{"compound": "Tl₃Rb₆As₂P", "space_group": "C2, No. 5", "method": "r²SCAN", "As–neighbour distance averaged over the 2 closest atoms [Å]": 2.799, "P–neighbour distance averaged over the 2 closest atoms [Å]": 2.690}
{"compound": "Rb6Tl3AsP2", "space_group": "C2", "method": "r²SCAN", "As–neighbour distance averaged over the 2 closest atoms [Å]": 2.805, "P–neighbour distance averaged over the 2 closest atoms [Å]": 2.696}